Relaxed structures from a DFT study of these cases:
- interstitial C in Pd2Al3 (P-3m1)
- off-center C on Al's site in Pd2Al3 (P-3m1)
- C at a vacancy of Pd near Pd on Al's site in Pd2Al3 (P-3m1)
- off-center C on Pd's site in Pd2Al3 (P-3m1)
- the rearranged defect that replaces one Al with C in Pd2Al3 (P-3m1)

They can include metastable forms and reference structures, such as a clean host or a free molecule. Learned potentials proposed many of the starting structures, and made any amorphous part.

A periodic cell (Al108CPd72), relaxed in r2SCAN:
181
Lattice="0 0 -15.4877 12.6541 7.3058 -5.1626 0 -14.6116 -5.1626" pbc="T T T"
Al 10.472 -6.098 -24
Al 12.579 -4.991 -22.528
Pd 6.312 -6.091 -21.466
Pd 10.464 -6.077 -21.456
Pd 8.439 -2.441 -21.461
Pd 10.547 1.197 -21.463
Pd 12.642 4.859 -21.47
Pd 4.209 -9.755 -21.448
Al 4.214 -7.311 -20.646
Al 8.415 -7.315 -20.634
Al 10.546 -3.671 -20.641
Al 8.446 -0.012 -20.648
Pd 12.645 2.406 -19.853
Pd 6.321 -8.525 -19.835
Pd 8.413 -4.868 -19.827
Pd 10.555 -1.242 -19.843
Al 0.008 -9.769 -18.826
Al 4.217 -9.729 -18.812
Al 2.108 -6.094 -18.822
Al 6.32 -6.086 -18.82
Al 10.56 -6.096 -18.838
Al 4.22 -2.438 -18.83
Al 8.43 -2.444 -18.82
Al 6.323 1.216 -18.808
Al 10.543 1.2 -18.826
Al 12.609 4.812 -18.837
Al 8.418 4.86 -18.823
Al 2.114 -8.532 -17.316
Al 6.337 -8.52 -17.315
Al 4.217 -4.879 -17.32
Al 8.437 -4.871 -17.318
Al 6.328 -1.222 -17.316
Al 10.544 -1.225 -17.319
Al 8.43 2.428 -17.311
Al 12.643 2.405 -17.322
Al 10.507 6.066 -17.328
Pd 0.028 -9.794 -16.317
Pd 4.238 -9.719 -16.287
Pd 2.107 -6.101 -16.304
Pd 6.328 -6.086 -16.296
Pd 10.55 -6.086 -16.311
Pd 4.231 -2.451 -16.318
Pd 8.437 -2.433 -16.299
Pd 2.086 1.204 -16.304
Pd 6.31 1.217 -16.285
Pd 10.536 1.206 -16.304
Pd 12.623 4.795 -16.293
Pd 8.416 4.859 -16.301
Al 0.004 -7.343 -15.511
Al 4.224 -7.292 -15.482
Al 8.446 -7.299 -15.496
Al 2.101 -3.675 -15.508
Al 6.327 -3.653 -15.487
Al 10.545 -3.654 -15.486
Al 4.21 -0.017 -15.503
Al 8.43 -0.001 -15.483
Al 12.652 -0.004 -15.486
Al 6.311 3.644 -15.469
Al 10.526 3.639 -15.472
Al 2.145 -10.907 -15.377
Pd 0 -12.195 -14.683
Pd 2.121 -8.506 -14.664
Pd 6.346 -8.502 -14.669
Pd 4.211 -4.859 -14.677
Pd 8.437 -4.869 -14.679
Pd 12.652 -4.87 -14.681
Pd 2.112 -1.272 -14.736
Pd 6.322 -1.22 -14.677
Pd 10.543 -1.223 -14.68
Pd 8.432 2.431 -14.673
Pd 12.645 2.414 -14.665
Pd 10.562 6.098 -14.707
Pd 4.188 2.418 -14.633
Al 0.004 -9.74 -13.665
Al 2.106 -6.08 -13.658
Al 6.318 -6.075 -13.657
Al 10.542 -6.09 -13.667
Al 4.198 -2.414 -13.663
Al 8.43 -2.433 -13.659
Al 12.653 -2.432 -13.667
Al 2.111 1.219 -13.742
Al 10.543 1.21 -13.658
Al 8.448 4.878 -13.668
Al 4.255 -9.715 -13.633
Al 6.337 1.21 -13.65
C 0.995 0.575 -12.282
Al 0.002 -12.177 -12.153
Al 8.427 -4.867 -12.159
Al 12.639 -4.863 -12.174
Al 4.206 -4.842 -12.157
Al 1.967 -1.223 -12.203
Al 6.322 -1.209 -12.153
Al 10.537 -1.214 -12.157
Al 8.444 2.442 -12.152
Al 10.552 6.092 -12.172
Al 2.112 -8.521 -12.148
Al 6.334 -8.51 -12.144
Al 4.314 2.49 -12.121
Pd 4.186 -2.385 -11.154
Pd 12.647 -2.417 -11.156
Pd 0.003 -9.743 -11.143
Pd 4.22 -9.727 -11.116
Pd 2.105 -6.083 -11.136
Pd 6.31 -6.076 -11.138
Pd 10.529 -6.093 -11.145
Pd 8.424 -2.43 -11.142
Pd 6.356 1.224 -11.125
Pd 10.548 1.218 -11.133
Pd 8.448 4.878 -11.144
Pd 2.351 1.357 -10.909
Al 0.018 0.011 -10.598
Al 2.112 -10.956 -10.323
Al 4.212 -7.292 -10.323
Al 8.42 -7.304 -10.333
Al 2.094 -3.643 -10.316
Al 6.297 -3.631 -10.348
Al 10.522 -3.649 -10.346
Al 8.45 -0.002 -10.32
Al 6.36 3.672 -10.296
Al 10.556 3.658 -10.334
Al 4.28 0.005 -10.215
Pd 12.608 -4.841 -9.573
Pd 2.11 -8.521 -9.51
Pd 6.319 -8.516 -9.507
Pd 4.202 -4.85 -9.518
Pd 8.406 -4.864 -9.528
Pd 2.093 -1.209 -9.52
Pd 6.348 -1.217 -9.501
Pd 10.552 -1.229 -9.514
Pd 8.464 2.441 -9.506
Pd 10.549 6.09 -9.523
Pd 4.314 2.491 -9.434
Al 4.215 -9.743 -8.483
Al 2.099 -6.089 -8.495
Al 6.311 -6.082 -8.501
Al 0 -2.418 -8.513
Al 4.221 -2.432 -8.502
Al 8.442 -2.442 -8.495
Al 6.368 1.237 -8.471
Al 10.552 1.203 -8.494
Al 8.444 4.875 -8.496
Al 12.651 4.869 -8.504
Al 2.104 1.215 -8.435
Al 2.105 -8.52 -6.991
Al 6.318 -8.525 -6.986
Al 0 -4.87 -6.993
Al 4.211 -4.868 -6.994
Al 8.404 -4.865 -6.997
Al 2.11 -1.215 -6.991
Al 6.331 -1.217 -6.986
Al 10.564 -1.242 -6.994
Al 4.241 2.449 -6.957
Al 8.451 2.434 -6.982
Al 12.652 2.426 -6.996
Al 10.538 6.084 -7
Pd 2.111 -6.088 -5.974
Pd 0.004 -2.433 -5.986
Pd 4.218 -2.432 -5.981
Pd 2.117 1.222 -5.954
Pd 6.34 1.212 -5.953
Pd 8.435 4.87 -5.971
Al 2.09 -10.957 -5.178
Al 0 -7.306 -5.162
Al 2.108 -3.652 -5.161
Al 6.323 -3.653 -5.161
Al 0.002 0.001 -5.16
Al 4.222 0.001 -5.16
Al 10.538 3.638 -5.17
Al 6.33 3.655 -5.153
Al 12.63 7.292 -5.206
Pd 2.105 -8.527 -4.352
Pd 0.002 -4.871 -4.354
Pd 4.213 -4.87 -4.355
Pd 2.108 -1.219 -4.356
Pd 10.535 6.083 -4.354
Pd 6.329 -1.218 -4.347
Pd 4.224 2.439 -4.335
Pd 8.438 2.425 -4.344
Al 2.108 1.217 -3.335
Al 2.107 -1.235 -1.849
Al 4.21 2.431 -1.813

A periodic cell (Al108CPd72), relaxed in r2SCAN:
181
Lattice="0 0 -15.4877 12.6541 7.3058 -5.1626 0 -14.6116 -5.1626" pbc="T T T"
Al 8.48 -9.711 -23.968
Al 12.635 -2.431 -23.989
Al 10.437 -8.145 -22.403
C 9.84 -6.097 -22.183
Pd 4.222 -9.738 -21.466
Pd 8.472 -9.636 -21.456
Pd 6.301 -6.087 -21.452
Pd 8.522 -2.556 -21.462
Pd 12.542 -2.531 -21.463
Pd 10.541 1.216 -21.474
Al 10.462 -4.394 -21.028
Al 8.644 -7.071 -20.779
Al 6.363 -10.914 -20.669
Al 12.633 -0.056 -20.671
Al 8.448 -0.044 -20.669
Al 2.11 -10.959 -20.638
Al 4.211 -7.309 -20.639
Al 10.543 3.657 -20.644
Al 12.582 -7.258 -20.535
Pd 4.253 -12.152 -19.847
Pd 6.36 -8.482 -19.843
Pd 10.54 -1.23 -19.824
Pd 12.638 2.401 -19.846
Pd 8.322 -4.803 -19.695
Al 4.246 -9.715 -18.825
Al 8.433 -9.727 -18.814
Al 2.1 -6.107 -18.816
Al 6.303 -6.093 -18.806
Al 10.528 -6.095 -18.812
Al 4.225 -2.441 -18.823
Al 8.452 -2.404 -18.815
Al 12.635 -2.445 -18.819
Al 6.351 1.216 -18.823
Al 10.533 1.178 -18.826
Al 12.637 4.77 -18.844
Al 4.222 -12.167 -17.31
Al 0.166 -12.127 -17.313
Al 2.063 -8.571 -17.305
Al 6.333 -8.518 -17.315
Al 10.548 -8.506 -17.289
Al 4.196 -4.877 -17.311
Al 8.445 -4.877 -17.26
Al 12.643 -4.879 -17.304
Al 6.331 -1.207 -17.317
Al 10.547 -1.226 -17.311
Al 12.645 2.447 -17.314
Al 8.446 2.484 -17.315
Pd 4.214 -9.744 -16.299
Pd 8.436 -9.736 -16.29
Pd 2.089 -6.114 -16.295
Pd 6.316 -6.09 -16.287
Pd 10.548 -6.085 -16.28
Pd 0.003 -2.454 -16.309
Pd 4.222 -2.436 -16.304
Pd 8.435 -2.429 -16.289
Pd 12.65 -2.439 -16.289
Pd 2.126 1.229 -16.311
Pd 6.338 1.238 -16.303
Pd 10.546 1.225 -16.3
Pd 12.634 4.945 -16.316
Al 6.326 -10.955 -15.5
Al 4.207 -7.317 -15.5
Al 8.43 -7.306 -15.47
Al 2.107 -3.674 -15.491
Al 6.322 -3.651 -15.473
Al 10.544 -3.647 -15.472
Al 4.24 0.007 -15.508
Al 8.441 0.016 -15.501
Al 12.649 0.007 -15.502
Al 10.545 3.674 -15.528
Al 2.107 -10.965 -15.448
Pd 0.007 -12.173 -14.651
Pd 2.094 -8.54 -14.68
Pd 6.315 -8.533 -14.668
Pd 4.211 -4.882 -14.681
Pd 8.428 -4.867 -14.666
Pd 2.127 -1.228 -14.7
Pd 6.335 -1.209 -14.68
Pd 10.549 -1.204 -14.67
Pd 8.442 2.461 -14.685
Pd 12.646 2.456 -14.684
Pd 10.541 6.048 -14.619
Al 4.209 -9.748 -13.657
Al 8.436 -9.737 -13.65
Al 2.088 -6.104 -13.66
Al 6.318 -6.097 -13.663
Al 10.544 -6.086 -13.661
Al 4.237 -2.446 -13.67
Al 8.44 -2.424 -13.663
Al 2.244 1.236 -13.699
Al 6.341 1.235 -13.662
Al 10.54 1.234 -13.664
Al 2.11 -13.383 -13.648
Pd 0.108 -0.052 -12.991
Al 2.098 -8.534 -12.151
Al 4.199 -4.879 -12.161
Al 8.411 -4.856 -12.179
Al 6.325 -1.202 -12.157
Al 10.544 -1.208 -12.155
Al 8.442 2.445 -12.154
Al 12.652 2.442 -12.156
Al 6.323 -8.528 -12.15
Al 2.202 -1.279 -12.141
Pd 6.303 -6.095 -11.153
Pd 8.428 -2.41 -11.152
Pd 4.219 -9.746 -11.137
Pd 2.098 -6.086 -11.139
Pd 10.528 -6.077 -11.148
Pd 4.221 -2.441 -11.138
Pd 2.099 1.189 -11.144
Pd 6.332 1.222 -11.134
Pd 10.549 1.223 -11.142
Al 10.533 -3.641 -10.351
Al 2.112 -10.958 -10.318
Al 4.206 -7.31 -10.334
Al 8.426 -7.305 -10.337
Al 2.08 -3.632 -10.341
Al 6.306 -3.647 -10.35
Al 4.224 -0.002 -10.318
Al 8.436 0.009 -10.324
Al 10.544 3.654 -10.31
Pd 8.384 -4.84 -9.598
Pd 0.005 -12.173 -9.5
Pd 2.101 -8.518 -9.51
Pd 6.328 -8.525 -9.513
Pd 10.573 -8.492 -9.492
Pd 4.194 -4.865 -9.522
Pd 12.637 -4.9 -9.483
Pd 2.111 -1.206 -9.5
Pd 6.328 -1.221 -9.507
Pd 10.541 -1.216 -9.519
Pd 4.224 2.43 -9.51
Pd 8.431 2.442 -9.512
Pd 10.544 6.087 -9.497
Al 0 -9.74 -8.489
Al 4.221 -9.734 -8.499
Al 2.098 -6.082 -8.502
Al 6.257 -6.102 -8.521
Al 10.474 -5.995 -8.547
Al 0.005 -2.434 -8.489
Al 4.22 -2.435 -8.491
Al 8.44 -2.442 -8.504
Al 6.331 1.206 -8.492
Al 10.54 1.208 -8.5
Al 8.263 -4.901 -7.081
Al -0.001 -12.168 -6.987
Al 2.112 -8.526 -6.988
Al 6.338 -8.509 -6.989
Al 4.204 -4.869 -6.99
Al 2.105 -1.214 -6.985
Al 6.371 -1.244 -6.979
Al 10.526 -1.241 -6.985
Al 4.225 2.43 -6.987
Al 8.442 2.43 -6.988
Al 12.647 2.412 -6.997
Al 10.539 6.084 -6.983
Pd 0 -9.749 -5.965
Pd 2.097 -6.093 -5.981
Pd 0 -2.433 -5.966
Pd 4.22 -2.434 -5.972
Pd 2.112 1.217 -5.966
Pd 6.341 1.216 -5.976
Pd 8.44 4.871 -5.961
Al -0.001 -7.307 -5.157
Al 2.107 -3.652 -5.165
Al 6.309 -3.645 -5.169
Al 0.003 0.001 -5.154
Al 4.229 -0.001 -5.17
Al 6.334 3.648 -5.142
Pd 0 -4.87 -4.353
Pd 6.338 -1.219 -4.358
Pd 4.225 2.43 -4.354
Pd 8.447 2.428 -4.351
Pd 2.109 -8.527 -4.346
Pd 4.19 -4.875 -4.342
Pd 2.119 -1.218 -4.348
Al 0 -2.436 -3.336
Al 2.114 1.221 -3.338
Al 2.122 -1.225 -1.839
Al 4.24 2.448 -1.837
Al 0.013 -0.006 -0.153

A periodic cell (Al108CPd72), relaxed in r2SCAN:
181
Lattice="0 0 -15.4877 12.6541 7.3058 -5.1626 0 -14.6116 -5.1626" pbc="T T T"
Pd 10.563 -8.448 -24.931
Al 8.492 -9.685 -23.958
Al 12.647 -2.486 -23.977
Al 12.379 -4.98 -22.443
Al 10.44 -7.894 -22.311
C 10.354 -5.647 -22.267
Pd 4.23 -9.736 -21.463
Pd 8.474 -9.619 -21.464
Pd 6.378 -6.091 -21.463
Pd 8.467 -2.493 -21.453
Pd 12.57 -2.538 -21.461
Pd 10.543 1.21 -21.468
Pd 12.647 4.856 -21.463
Al 10.477 -4.08 -20.85
Al 6.37 -10.919 -20.68
Al 12.631 -0.057 -20.671
Al 8.444 -0.022 -20.656
Al 10.544 3.666 -20.632
Al 12.611 -7.271 -20.491
Al 8.46 -7.238 -20.426
Pd 4.246 -12.156 -19.846
Pd 6.314 -8.516 -19.818
Pd 10.534 -1.264 -19.838
Pd 12.639 2.399 -19.845
Pd 8.336 -4.834 -19.733
Al 2.197 -13.33 -18.852
Al 4.214 -9.731 -18.814
Al 2.107 -6.105 -18.821
Al 6.269 -6.088 -18.798
Al 10.542 -6.073 -18.836
Al 4.227 -2.439 -18.825
Al 8.435 -2.425 -18.813
Al 12.642 -2.438 -18.817
Al 6.352 1.224 -18.822
Al 10.536 1.172 -18.827
Al 12.623 4.759 -18.835
Al 2.061 -8.558 -17.312
Al 6.326 -8.527 -17.305
Al 10.544 -8.508 -17.296
Al 4.189 -4.873 -17.311
Al 8.441 -4.879 -17.276
Al 12.644 -4.881 -17.29
Al 6.327 -1.205 -17.317
Al 10.544 -1.229 -17.317
Al 12.647 2.444 -17.311
Al 8.454 2.496 -17.317
Pd 2.042 -13.412 -16.318
Pd 4.207 -9.75 -16.293
Pd 8.432 -9.741 -16.284
Pd 2.09 -6.107 -16.3
Pd 6.312 -6.093 -16.287
Pd 10.543 -6.088 -16.291
Pd 4.221 -2.441 -16.308
Pd 8.433 -2.428 -16.293
Pd 2.14 1.223 -16.323
Pd 6.341 1.241 -16.3
Pd 10.546 1.223 -16.302
Pd 12.648 4.933 -16.302
Al 2.091 -10.974 -15.517
Al 6.319 -10.961 -15.495
Al 4.202 -7.319 -15.497
Al 8.429 -7.308 -15.481
Al 2.105 -3.672 -15.485
Al 6.32 -3.651 -15.479
Al 10.543 -3.648 -15.478
Al 4.238 0.005 -15.498
Al 8.442 0.014 -15.505
Al 12.65 0.006 -15.503
Al 10.55 3.682 -15.531
Pd 2.087 -8.543 -14.686
Pd 6.316 -8.534 -14.665
Pd 4.21 -4.884 -14.679
Pd 8.423 -4.865 -14.677
Pd 2.137 -1.232 -14.711
Pd 6.335 -1.208 -14.683
Pd 10.548 -1.206 -14.672
Pd 12.649 2.449 -14.682
Pd 8.449 2.46 -14.687
Pd 0.037 -12.156 -14.611
Pd 10.541 6.075 -14.634
Al 4.203 -9.748 -13.66
Al 2.091 -6.107 -13.661
Al 6.316 -6.097 -13.662
Al 10.543 -6.085 -13.687
Al 4.238 -2.447 -13.673
Al 8.44 -2.424 -13.666
Al 6.338 1.236 -13.663
Al 10.545 1.234 -13.664
Al 12.648 4.864 -13.65
Al 8.434 4.853 -13.642
Pd 0.144 -0.1 -13.009
Al 2.105 -8.529 -12.154
Al 4.2 -4.878 -12.158
Al 8.405 -4.856 -12.185
Al 6.324 -1.2 -12.16
Al 10.543 -1.202 -12.155
Al 12.653 2.439 -12.153
Al 6.322 -8.527 -12.148
Al 10.541 -8.522 -12.139
Al 2.206 -1.28 -12.141
Al 4.212 2.43 -12.149
Al 8.44 2.438 -12.15
Pd 6.303 -6.093 -11.15
Pd 10.535 -6.066 -11.197
Pd 8.426 -2.411 -11.152
Pd -0.001 -9.739 -11.13
Pd 4.221 -9.746 -11.14
Pd 8.452 -9.73 -11.112
Pd 2.104 -6.087 -11.135
Pd 4.221 -2.437 -11.139
Pd 6.33 1.221 -11.138
Pd 10.546 1.222 -11.139
Al 6.305 -3.64 -10.356
Al 10.542 -3.629 -10.4
Al 2.115 -10.955 -10.315
Al 4.213 -7.307 -10.324
Al 8.43 -7.296 -10.345
Al 2.088 -3.639 -10.336
Al 4.2 0.01 -10.337
Al 8.437 0.005 -10.315
Al 12.65 -0.002 -10.307
Al 10.543 3.651 -10.312
Pd 8.379 -4.839 -9.591
Pd 0.008 -12.172 -9.511
Pd 2.105 -8.518 -9.513
Pd 6.33 -8.518 -9.515
Pd 4.211 -4.864 -9.513
Pd 2.12 -1.218 -9.492
Pd 6.322 -1.213 -9.515
Pd 10.544 -1.225 -9.514
Pd 4.205 2.426 -9.52
Pd 8.429 2.44 -9.506
Pd 10.543 6.084 -9.5
Al 10.491 -5.946 -8.691
Al -0.001 -9.736 -8.497
Al 4.227 -9.731 -8.499
Al 2.107 -6.077 -8.499
Al 6.327 -6.08 -8.502
Al 4.224 -2.435 -8.488
Al 8.426 -2.448 -8.499
Al 2.123 1.22 -8.487
Al 6.323 1.212 -8.497
Al 10.539 1.203 -8.497
Al 8.439 4.874 -8.481
Al 12.649 4.869 -8.496
Al 0.017 -12.165 -7.009
Al 2.119 -8.521 -6.992
Al 6.339 -8.506 -6.99
Al 4.231 -4.884 -6.988
Al 8.466 -4.915 -7.017
Al 10.534 -1.253 -6.988
Al 2.105 -1.217 -6.983
Al 6.352 -1.229 -6.986
Al 4.226 2.433 -6.991
Al 8.444 2.436 -6.984
Al 12.646 2.415 -6.996
Pd 0.006 -9.735 -5.977
Pd 2.101 -6.095 -5.979
Pd 0 -2.436 -5.965
Pd 4.22 -2.438 -5.969
Pd 2.115 1.216 -5.967
Pd 6.337 1.224 -5.978
Al 2.123 -10.952 -5.18
Al 4.227 -7.3 -5.178
Al 2.109 -3.657 -5.168
Al 6.316 -3.646 -5.182
Al 0.001 -0.001 -5.159
Al 4.226 0 -5.169
Al 6.34 3.656 -5.139
Pd 0.025 -12.197 -4.376
Pd 2.105 -8.527 -4.351
Pd 0.001 -4.871 -4.352
Pd 4.21 -4.877 -4.354
Pd 6.33 -1.208 -4.353
Pd 4.227 2.434 -4.356
Pd 2.115 -1.223 -4.348
Pd 8.45 2.434 -4.349
Al 2.119 1.218 -3.345
Al 2.122 -1.227 -1.84
Al 4.244 2.45 -1.839
Al 0.016 -0.003 -0.159

A periodic cell (Al108CPd72), relaxed in r2SCAN:
181
Lattice="0 0 -15.4877 12.6541 7.3058 -5.1626 0 -14.6116 -5.1626" pbc="T T T"
Al 10.489 -6.114 -24.034
Al 12.644 -2.394 -23.996
Al 10.339 -8.5 -22.555
Al 8.51 -5.005 -22.454
C 9.909 -6.49 -22.202
Pd 2.122 -13.385 -21.473
Pd 4.218 -9.74 -21.465
Pd 8.422 -9.738 -21.457
Pd 8.488 -2.519 -21.469
Pd 12.623 -2.44 -21.463
Pd 10.544 1.206 -21.464
Pd 6.342 -6.089 -21.445
Al 11.672 -6.765 -21.091
Al 8.629 -7.188 -20.775
Al 12.652 -0.011 -20.655
Al 2.107 -10.959 -20.635
Al 6.333 -10.945 -20.648
Al 4.23 -7.306 -20.648
Al 10.538 -3.712 -20.489
Pd 6.368 -8.501 -19.847
Pd 12.645 -4.851 -19.83
Pd 8.365 -4.818 -19.754
Pd 10.552 -1.218 -19.827
Pd 12.651 2.422 -19.839
Al 4.247 -9.722 -18.825
Al 8.426 -9.744 -18.81
Al 2.111 -6.097 -18.823
Al 6.324 -6.096 -18.813
Al 10.491 -6.081 -18.773
Al 4.224 -2.444 -18.829
Al 8.43 -2.397 -18.804
Al 6.333 1.207 -18.829
Al 10.54 1.215 -18.818
Al 8.399 4.826 -18.844
Al 12.647 4.787 -18.849
Al 4.19 -12.179 -17.298
Al 0.225 -12.016 -17.334
Al 2.104 -8.541 -17.313
Al 6.332 -8.52 -17.316
Al 10.544 -8.513 -17.276
Al 4.215 -4.875 -17.316
Al 8.435 -4.867 -17.276
Al 12.645 -4.873 -17.31
Al 6.326 -1.211 -17.315
Al 10.549 -1.214 -17.307
Al 8.435 2.436 -17.318
Al 12.65 2.49 -17.301
Pd 4.218 -9.745 -16.298
Pd 2.106 -6.097 -16.296
Pd 6.324 -6.09 -16.291
Pd 10.548 -6.082 -16.271
Pd 0.016 -2.467 -16.328
Pd 4.23 -2.438 -16.309
Pd 8.438 -2.428 -16.287
Pd 6.33 1.22 -16.306
Pd 10.55 1.234 -16.297
Pd 12.582 5.047 -16.32
Al 4.217 -7.313 -15.494
Al 8.43 -7.307 -15.47
Al 2.119 -3.666 -15.493
Al 6.329 -3.652 -15.469
Al 10.546 -3.643 -15.478
Al 4.236 0 -15.505
Al 8.444 0.01 -15.491
Al 10.55 3.674 -15.506
Al 2.116 -10.967 -15.426
Pd 2.107 -8.524 -14.672
Pd 6.317 -8.532 -14.668
Pd 4.222 -4.879 -14.681
Pd 8.431 -4.866 -14.661
Pd 2.13 -1.231 -14.707
Pd 6.339 -1.214 -14.677
Pd 10.553 -1.202 -14.667
Pd 4.243 2.449 -14.682
Pd 8.431 2.438 -14.675
Pd 12.649 2.466 -14.687
Pd 10.521 6.019 -14.577
Al 2.075 -13.404 -13.665
Al 4.211 -9.745 -13.655
Al 2.101 -6.087 -13.654
Al 6.326 -6.094 -13.656
Al 10.543 -6.086 -13.658
Al 4.233 -2.443 -13.672
Al 8.442 -2.429 -13.653
Al 2.246 1.231 -13.693
Al 6.329 1.223 -13.655
Al 10.542 1.235 -13.659
Al 0.018 -9.731 -13.642
Pd 0.124 -0.023 -13.036
Al 6.317 -8.522 -12.151
Al 4.208 -4.874 -12.156
Al 8.419 -4.86 -12.155
Al 6.326 -1.212 -12.153
Al 10.543 -1.213 -12.15
Al 8.433 2.429 -12.15
Al 2.112 -8.512 -12.145
Al 12.652 -4.864 -12.148
Al 2.188 -1.271 -12.132
Pd 4.23 -2.448 -11.15
Pd 2.103 -13.392 -11.132
Pd -0.001 -9.734 -11.123
Pd 4.216 -9.739 -11.134
Pd 2.101 -6.07 -11.135
Pd 6.314 -6.091 -11.134
Pd 10.53 -6.09 -11.146
Pd 8.433 -2.427 -11.133
Pd 2.049 1.179 -11.134
Pd 6.318 1.217 -11.13
Pd 10.548 1.218 -11.139
Pd 8.43 4.868 -11.125
Al 2.109 -10.953 -10.32
Al -0.001 -7.289 -10.336
Al 4.208 -7.298 -10.315
Al 8.424 -7.317 -10.348
Al 6.324 -3.656 -10.328
Al 10.54 -3.651 -10.327
Al 2.062 -3.608 -10.349
Al 4.2 0.003 -10.33
Al 8.427 0.001 -10.321
Al 10.542 3.648 -10.313
Al 6.321 3.65 -10.336
Pd 0.003 -12.17 -9.5
Pd 2.1 -8.511 -9.509
Pd 6.324 -8.523 -9.513
Pd 4.203 -4.853 -9.516
Pd 8.425 -4.861 -9.533
Pd 12.63 -4.898 -9.479
Pd 2.127 -1.216 -9.493
Pd 6.312 -1.229 -9.512
Pd 10.54 -1.216 -9.517
Pd 4.22 2.431 -9.507
Pd 8.428 2.433 -9.514
Pd 10.542 6.084 -9.504
Al 2.11 -13.391 -8.502
Al 0.002 -9.739 -8.487
Al 4.216 -9.736 -8.499
Al 2.104 -6.065 -8.5
Al 6.322 -6.073 -8.491
Al 8.437 -2.465 -8.49
Al 0.014 -2.399 -8.508
Al 4.196 -2.427 -8.499
Al 6.317 1.198 -8.495
Al 10.541 1.211 -8.499
Al 8.429 4.867 -8.498
Al 2.113 -8.521 -6.989
Al 6.327 -8.511 -6.99
Al 0 -4.853 -6.998
Al 4.225 -4.877 -6.991
Al 2.097 -1.209 -6.988
Al 6.353 -1.242 -6.991
Al 10.535 -1.225 -6.99
Al 4.205 2.425 -6.99
Al 8.434 2.419 -6.996
Al 10.539 6.07 -7.01
Pd 0 -9.752 -5.964
Pd 2.107 -6.091 -5.981
Pd -0.001 -2.432 -5.97
Pd 4.216 -2.434 -5.978
Pd 6.331 1.208 -5.979
Pd 8.425 4.859 -5.984
Al 0.003 -7.306 -5.167
Al 2.11 -3.654 -5.174
Al 6.314 -3.655 -5.199
Al 0.001 0.002 -5.15
Al 4.223 -0.003 -5.177
Al 8.442 -0.04 -5.189
Al 6.32 3.645 -5.167
Al 10.54 3.633 -5.186
Pd 2.118 -8.52 -4.353
Pd 0.002 -4.874 -4.357
Pd 2.118 -1.218 -4.354
Pd 6.337 -1.232 -4.36
Pd 4.22 2.43 -4.355
Pd 8.43 2.417 -4.362
Pd 10.571 6.057 -4.408
Pd 4.207 -4.874 -4.348
Al 0.006 -2.441 -3.347
Al 0 -4.897 -1.838
Al 2.126 -1.229 -1.845
Al 4.233 2.445 -1.837
Al 0.012 -0.015 -0.173
